| formula | symmetry | system | functional | result |
|---|---|---|---|---|
| ordered Sn₀.₂₅Si₀.₇₅C | #156 | - | PBEsol | lattice constant a 3.199 Å; lattice constant c 10.54 Å; density 4.465 g/cm³; mean distance to the nearest neighbour 1.907 Å; shortest distance between two atoms 1.844 Å |
| Pb₄SO₃ | - | free-standing 2D crystal | PBE | mean distance to the nearest neighbour 2.405 Å; height between the outermost atoms 2.442 Å; mean distance from O to its 4 nearest neighbours 2.434 Å; mean distance from S to its 4 nearest neighbours 2.650 Å |
| Zn₂MgBa₃B₃O₉F₃ | #146 | - | SevenNet-l3i5 (machine-learned potential) | transverse speed of sound in a polycrystal 2.570 km/s; elastic Debye temperature 354.6 K |
| Ga₃Te₂Se | - | free-standing 2D crystal | HSE06+D3(BJ) | calculated band gap 2.1 eV |
| ordered In₀.₂₅Ga₀.₅Al₀.₂₅As | #115 | germanium substituting for indium, 1 in 4 | r2SCAN | lattice constant a 4.083 Å; lattice constant c 11.55 Å; mean distance from the doped site to its 4 nearest neighbours 2.515 Å; change in volume per atom -0.305 % |
| TiSiC₂ | #160 | (11-20) face, 4.8 Å film | MACE-MPA-0 (machine-learned potential) | surface energy 2.0 J/m2 |
| wurtzite cadmium selenide | #186 | neutral hydrogen interstitial defect, 36-atom cell | PBEsol | largest shift of a host atom 0.539 Å |
| hcp Ru | P63/mmc | (10-10) surface, 14.1 Å film | PBE | density of states within about 0.2 eV of the Fermi level 1.225 states/eV per atom |
| intermetallic Co₆Pd | #12 | (100) face, 7.8 Å film | PBEsol | net moment 1.6 μB/atom |
| ordered W₀.₅Mo₀.₅S₁.₅Se₀.₅ | #8 | free-standing 2D crystal, 1 layer | PBE0@PBE | calculated smallest direct gap 3.041 eV |
| barium iridium oxide (Ba₂IrO₄) | #139 | neutral oxygen vacancy (next to 2 Ir), 35-atom cell, from the pure elements | r²SCAN+D3(BJ)-ATM | defect formation energy 3.5 eV |
| calcium osmium hydride (Ca₂OsH₆) | #225 | - | PBE | volume 11 Å³/atom |
| SnPt2Se6 | P-3m1 | neutral O interstitial, 36-atom cell | r²SCAN+D3(BJ) | density of states within about 0.4 eV of the Fermi level 0.105 states/eV per atom |
| intermetallic MgAg | #166 | (11-20) face, 4.5 Å film | LDA | work function 3.8 eV |
| D019 SnMg₃ | - | - | PET-MAD-S 1.6 (machine-learned potential) | shear modulus (Hill average) 16.81 GPa; Young's modulus (Hill average) 45.07 GPa; elastic constant C11 74.26 GPa; elastic constant C12 37.41 GPa; elastic constant C13 31.46 GPa; elastic constant C33 74.88 GPa |
| ordered Ca₅Zn₀.₅Cd₀.₅O₆ | #12 | - | r2SCAN | energy of mixing from Ca5ZnO6 and Ca5CdO6 in the P2/m structure 1.834 meV/atom |